When the (100) surface of α-ThSi2-type LaSi2 (I41/amd) (6.5 Å film) is calculated with PBE, the work function is 3.54 eV.

We ran PBE on a neutral Co vacancy defect in YCoGa5 (P4/mmm) (28-atom host supercell, chemical potentials taken from the elemental phases) and found that its formation energy is 1.68 eV.

We ran SevenNet-l3i5 (machine-learned potential) on a neutral F self-interstitial in sodium tetrafluoroaurate (NaAuF4) (I4/mcm) (24-atom host supercell, chemical potentials taken from the elemental phases) and found that its formation energy is -0.08 eV.

When Cd6SeS5 (Cm) is calculated with r²SCAN, the mean distance from Se to its 4 nearest neighbours is 2.640 Å and the mean distance from S to its 4 nearest neighbours is 2.549 Å.

When a (101)-oriented surface of lithium magnesium nitride (LiMgN) (P42/mmc) (film thickness 8.6 Å) is calculated with HSE06@PBE, the electron affinity is 1.89 eV.

We ran PBEsol on the Ta2VN3(10-11) surface (P-62m) (film thickness 9.6 Å) and found that its mean distance to the nearest neighbour is 1.960 Å, its distance between the film's outermost nuclei is 8.780 Å and its shortest distance between two atoms is 1.866 Å.

When neutral antisite Se on the Te sublattice in HfSeTe (P3m1) (27 atoms per supercell) is calculated with r²SCAN+D3(BJ), the mean outward shift of the defect site's first shell of neighbours is -0.030 Å and the largest shift of a host atom is 0.038 Å.

When a 2D sheet of B4PN3 is calculated with LDA (remark: doubtful: the cell and its end members may not have kept one structure), the energy of mixing from BN and BP as such sheets is 372.8 meV/atom.

We ran PET-OMAD-S (machine-learned potential) on Pb substituting for In in Sc2InAl2N5 (R3m) (1 in 4) and found that its substitution energy is 2.47 eV.

When Pb4Al2TaNbO12 (I4/mmm) is calculated with PBEsol (remark: doubtful), the mean electron effective mass is 0.42 electron masses.

When the NiAl4(110) surface (I4/m) (film thickness 13.0 Å) is calculated with PBE, the work function is 4.36 eV.

When the (110) surface of L10 MnGa (P4/mmm) (7.5 Å film) is calculated with PW91 (remark: doubtful: it includes the strain energy of another functional's geometry), the surface energy is 1.28 J/m².

When the AgPb(110) surface (Pm-3m) (film thickness 10.4 Å) is calculated with EAM (force field), the surface energy is 0.52 J/m².

When neutral Li in an interstitial position in selenium (Se) (P3121) (-1% biaxial (0001) strain, 27-atom supercell, elemental reference states) is calculated with PBEsol (remark: doubtful), the formation energy is -0.71 eV.

When K2Al2ZrO6 (R-3m) is calculated with PBE, the highest zone-centre vibration of the computed cell is 872.8 cm⁻¹.

When MoVS4 (P-3m1) is calculated with optB86b-vdW, the density of states within about 0.4 eV of the Fermi level is 0.301 states/eV per atom, the spin polarisation near the Fermi level is -15.23 % and the largest spin moment on one atom is 0.659 μB.

We ran PBEsol on scandium aluminate (ScAlO3) (R3c) and found that its calculated widest gap near the Fermi level is 4.761 eV and its calculated gap between filled and empty levels is 4.761 eV.

We ran LDA on a sheet of PtTe (R-3m) (1 layer) and found that its work function is 4.86 eV.

When a thin film exposing the (11-20) face of ordered Ga0.6Al0.4Sb (thickness ≈ 9 Å, indexed as {110} in the underlying cubic cell, As substituted for the outermost Sb) is calculated with HSE06@PBE, the electron affinity is 3.93 eV.

We ran PBE on the body-centered cubic molybdenum(001) surface (film thickness 9.4 Å) and found that its work function is 3.88 eV. Experiment gives the (001) surface of Mo (Im-3m) a work function of 4.4 eV (single crystal, (001) face).

When ordered CdSe0.5S0.5 (P-4m2) is calculated with PBE0 (remark: doubtful: it includes the strain energy of another functional's geometry), the energy of mixing from CdSe and CdS in the F-43m structure is 6.006 meV/atom.

When zinc-blende CdS (F-43m) is calculated with PET-OMAD-S+D3(BJ) (machine-learned potential), the longitudinal speed of sound in a polycrystal is 4.141 km/s, the transverse speed of sound in a polycrystal is 1.763 km/s and the elastic Debye temperature is 205.6 K. In experiments on CdS (P63mc), the longitudinal speed of sound is 4.5 km/s (single crystal, 300 K, piezoelectrically active mode) and the Debye temperature is 219 K. In experiments on CdS (wurtzite, P63mc), the transverse speed of sound is 1.84 km/s.

We ran PBE+D3(BJ) on neutral H in an interstitial position in SnSTe (P3m1) (24-atom host supercell, chemical potentials taken from the elemental phases) and found that its formation energy is 0.53 eV.

When Pt replacing Ag in tetragonal AIS (1 out of 8) is calculated with PBEsol, the substitution energy is 1.41 eV.